DFT results

N_O in low-density a-InGaZnO<sub>4</sub> (5.53 g/cm³), nearest neighbors of the original O atom: Zn (2.07 Å), In (2.09 Å), In (2.15 Å), Zn (2.17 Å) / HSE06 (relaxed in HSE06) (remark: a learned potential made the glass; not checked against measurements, and a related check on crystals missed; one site in one model) / donor level (1+/0) below E<sub>c</sub>: 1.30 eV / acceptor level (0/1-) below E<sub>c</sub>: 0.52 eV / transition level (1+/1-) above E<sub>v</sub>: 1.59 eV / donor level (1+/0) above E<sub>v</sub>: 1.20 eV / acceptor level (0/1-) above E<sub>v</sub>: 1.98 eV
substitutional fluorine impurity (F_O) in an amorphous oxide of In and Ga in the atomic ratio 1:1, site mean / r²SCAN (remark: a learned potential made the glass; not checked against measurements; some sites trap no further electrons; some of its traps are shallow in r2SCAN, and may ionise in a larger cell) / transition level (1+/1-) below E<sub>c</sub>: -0.94 eV
interstitial O in amorphous In-Zn-O with an In/Zn atomic ratio of 1/1, at a site where it rests at charge 0 as a peroxide ion, with O bonded to Zn at 2.04 Å, In at 2.21 Å, Zn at 2.27 Å, and O bonded to Zn at 2.07 Å, In at 2.17 Å, Zn at 2.28 Å / r²SCAN (remark: a learned potential made the glass; not checked against measurements, and a related check on crystals missed; a single hole may be bound too weakly; one site in one model; in a larger cell the conduction band may take its electrons) / double acceptor level (1-/2-) below E<sub>c</sub>: 0.36 eV / double acceptor level (1-/2-) above E<sub>v</sub>: 0.52 eV
O_B–V_N complex in free-standing monolayer h-BN / rev-vdW-DF2 (remark: the electrons may not be bound; the conduction band edge is a weakly bound state; an unsure charge correction; such values missed their lab check) / double acceptor level (1-/2-) below E<sub>c</sub>: -1.25 eV
fluorine substituting for oxygen in amorphous indium gallium zinc oxide (In:Ga:Zn = 1:2:1), at an O site originally bonded to Ga at 1.83 Å, Zn at 1.91 Å, Ga at 1.97 Å / HSE06 (relaxed in HSE06) (remark: a learned potential made the glass; not checked against measurements; one site in one model; may include the glass's own relaxation; the ion has left its site, so it's more like an interstitial near a neutral vacancy) / transition level (1+/1-) below E<sub>c</sub>: -0.37 eV
interstitial H in amorphous In-Ga-Zn oxide (In:Ga:Zn = 2:3:1), 174-atom sample no. 3 / HISS (remark: a learned potential made the glass; not checked against measurements) / position of the (+1/-1) defect level below the bottom of the conduction band (energetically most favourable site for each charge, hydride centres only at -1): -0.32 eV / CTL (+1/-1) depth from the CBM, most stable site at each charge: -0.06 eV
interstitial O in amorphous In-Ga-Zn oxide (In:Ga:Zn = 2:1:2), at a site where it rests at charge 0 as a peroxide ion, with O bonded to Zn at 1.99 Å, Zn at 2.05 Å, and O bonded to Ga at 2.10 Å, In at 2.24 Å, Zn at 2.25 Å / HSE06 (remark: a learned potential made the glass; not checked against measurements, and a related check on crystals missed; a single hole may be bound too weakly; one site in one model) / acceptor level (0/1-) below E<sub>c</sub>: 0.17 eV / double acceptor level (1-/2-) below E<sub>c</sub>: 1.22 eV / acceptor level (0/1-) above E<sub>v</sub>: 2.06 eV / double acceptor level (1-/2-) above E<sub>v</sub>: 1.02 eV
substitutional nitrogen impurity (N_O) in an amorphous oxide of In and Ga in the atomic ratio 2:1, O site, d(Ga–O) = 1.85, 1.87 Å and d(In–O) = 2.30 Å in the defect-free cell / DD-PBE0 (remark: a learned potential made the glass; not checked against measurements, and a related check on crystals missed; a single hole may be bound too weakly; one site in one model; may include the glass's own relaxation) / donor level (1+/0) below E<sub>c</sub>: 1.05 eV / acceptor level (0/1-) below E<sub>c</sub>: 0.59 eV / donor level (1+/0) above E<sub>v</sub>: 2.12 eV / acceptor level (0/1-) above E<sub>v</sub>: 2.57 eV
interstitial H in amorphous Ga-Zn oxide (Ga:Zn = 1:5), mean over samples / r²SCAN (remark: a learned potential made the glass; not checked against measurements; the RPA puts such levels lower in energy) / position of the (+1/-1) defect level below the bottom of the conduction band (energetically most favourable site for each charge, hydride centres only at -1): -0.76 eV
interstitial O<sub>2</sub> in a-InGaZnO with In:Ga:Zn = 1:3:6, site by a void, relaxed structure for q = 0: triplet O<sub>2</sub>, zero metal coordination on each O / DD-PBE0 (remark: a learned potential made the glass; not checked against measurements, and a related check on crystals missed; one site in one model; includes a lasting rearrangement of the glass) / transition level (0/2-) below E<sub>c</sub>: 1.26 eV / acceptor level (0/1-) below E<sub>c</sub>: 1.34 eV / double acceptor level (1-/2-) below E<sub>c</sub>: 1.17 eV
interstitial H in amorphous In-Zn-O with an In/Zn atomic ratio of 1/5, simulation cell of 150 atoms, sample ID 5 / HSE06 (remark: a learned potential made the glass; not checked against measurements; the RPA puts such levels lower in energy) / position of the (+1/-1) defect level below the bottom of the conduction band (energetically most favourable site for each charge, hydride centres only at -1): -0.89 eV
nitrogen substituting for oxygen in amorphous indium gallium zinc oxide (In:Ga:Zn = 1:3:2), O site coordinated by one Ga (1.79 Å), two Zn (1.94, 2.10 Å) and one In (2.41 Å) in the pristine host / HISS (remark: a learned potential made the glass; not checked against measurements, and a related check on crystals missed; a single hole may be bound too weakly; one site in one model; includes a lasting rearrangement of the glass) / donor level (1+/0) below E<sub>c</sub>: 1.30 eV / donor level (1+/0) above E<sub>v</sub>: 2.47 eV
(O<sub>2</sub>)_i in a-GaZnO (Ga:Zn = 2:1), site by a void, relaxed structure for q = 0: triplet O<sub>2</sub>, zero metal coordination on each O / DD-PBE0 (remark: a learned potential made the glass; not checked against measurements, and a related check on crystals missed; one site in one model) / transition level (0/2-) below E<sub>c</sub>: 1.17 eV / acceptor level (0/1-) below E<sub>c</sub>: 1.39 eV / double acceptor level (1-/2-) below E<sub>c</sub>: 0.96 eV
N on O's site in amorphous In-Ga-Zn oxide (In:Ga:Zn = 5:1:6), at an O site originally bonded to Zn at 1.94 Å, Zn at 1.97 Å, Zn at 2.03 Å, In at 2.10 Å / HSE06 (relaxed in HSE06) (remark: a learned potential made the glass; not checked against measurements, and a related check on crystals missed; one site in one model) / donor level (1+/0) below E<sub>c</sub>: 0.44 eV / acceptor level (0/1-) below E<sub>c</sub>: 0.44 eV / transition level (1+/1-) above E<sub>v</sub>: 1.73 eV / donor level (1+/0) above E<sub>v</sub>: 1.73 eV / acceptor level (0/1-) above E<sub>v</sub>: 1.74 eV
V_O in a-Ga-Zn-O (Ga:Zn = 1:2), simulation cell of 156 atoms, sample ID 4 / DD-PBE0 (remark: a learned potential made the glass; not checked against measurements) / CTL (+2/0) depth from the CBM, most stable site at each charge: 0.55 eV
N on O's site in amorphous In-Zn oxide (In:Zn = 5:1), at an O site originally bonded to Zn at 1.86 Å, Zn at 1.98 Å, In at 2.04 Å / r²SCAN (remark: a learned potential made the glass; not checked against measurements, and a related check on crystals missed; a single hole may be bound too weakly; one site in one model; in a larger cell the conduction band may take its electrons) / acceptor level (0/1-) below E<sub>c</sub>: -0.60 eV / acceptor level (0/1-) above E<sub>v</sub>: 1.49 eV
nitrogen substituting for oxygen in amorphous indium gallium zinc oxide (In:Ga:Zn = 1:4:1), site mean / HSE06 (relaxed in HSE06) (remark: a learned potential made the glass; not checked against measurements, and a related check on crystals missed; the RPA puts such levels lower in energy) / transition level (1+/1-) below E<sub>c</sub>: 1.10 eV
vacant O site in amorphous In–Ga–Zn oxide (In:Ga:Zn = 3:1:1), sample-averaged value / DD-PBE0 (remark: a learned potential made the glass; not checked against measurements; some of its traps are shallow in r2SCAN, and may ionise in a larger cell) / CTL (+2/0) depth from the CBM, most stable site at each charge: -0.09 eV
substitutional chlorine impurity (Cl_O) in an amorphous oxide of Ga and Zn in the atomic ratio 1:1, oxygen site, original nearest neighbors: Ga 1.79 Å, Zn 1.90 Å, Zn 1.95 Å / DD-PBE0 (remark: a learned potential made the glass; not checked against measurements; one site in one model; the ion has left its site, so it's more like an interstitial near a neutral vacancy) / transition level (1+/1-) below E<sub>c</sub>: 0.81 eV
interstitial O in amorphous In-Ga-O with an In/Ga atomic ratio of 3/1, site hosting a peroxo group at defect charge 0, one O having In neighbors at 2.11 and 2.13 Å, its partner In at 2.12 Å and Ga at 2.14 Å / HSE06 (remark: a learned potential made the glass; not checked against measurements, and a related check on crystals missed; a single hole may be bound too weakly; one site in one model) / double acceptor level (1-/2-) below E<sub>c</sub>: 1.19 eV / double acceptor level (1-/2-) above E<sub>v</sub>: 1.06 eV
interstitial O<sub>2</sub> in a-InGaZnO with In:Ga:Zn = 1:1:4, void-adjacent site whose q = 0 configuration is triplet O<sub>2</sub> bound end-on to Zn, O–Zn = 2.30 Å, distal O not metal-bound / DD-PBE0 (remark: a learned potential made the glass; not checked against measurements, and a related check on crystals missed; one site in one model; includes a lasting rearrangement of the glass) / transition level (0/2-) below E<sub>c</sub>: 0.97 eV / acceptor level (0/1-) below E<sub>c</sub>: 1.11 eV / double acceptor level (1-/2-) below E<sub>c</sub>: 0.83 eV
interstitial H in amorphous In-Ga-Zn oxide (In:Ga:Zn = 4:2:3), 168-atom sample no. 4 / HSE06 (remark: a learned potential made the glass; not checked against measurements; the RPA puts such levels lower in energy) / position of the (+1/-1) defect level below the bottom of the conduction band (energetically most favourable site for each charge, hydride centres only at -1): -1.06 eV / CTL (+1/-1) depth from the CBM, most stable site at each charge: -0.85 eV
+2 charged peroxide defect (self-trapped holes) in amorphous indium gallium zinc oxide (In:Ga:Zn = 1:1:2), on atoms no more than a few Å from an O site at the VB top that originally had 1.88 Å, 1.90 Å and 1.91 Å bonds to Zn / DD-PBE0 (remark: a learned potential made the glass; not checked against measurements, and a related check on crystals missed; one site in one model; includes a lasting rearrangement of the glass) / transition level (2+/0) below E<sub>c</sub>: 2.27 eV / transition level (2+/0) above E<sub>v</sub>: 1.19 eV
interstitial O<sub>2</sub> in a-InGaZnO with In:Ga:Zn = 10:1:1, void-adjacent site whose q = 0 configuration is triplet O<sub>2</sub> bound end-on to In, O–In = 2.43 Å, distal O not metal-bound / HSE06 (relaxed in HSE06) (remark: a learned potential made the glass; not checked against measurements, and a related check on crystals missed; one site in one model) / transition level (0/2-) below E<sub>c</sub>: 0.38 eV / acceptor level (0/1-) below E<sub>c</sub>: 0.55 eV / double acceptor level (1-/2-) below E<sub>c</sub>: 0.22 eV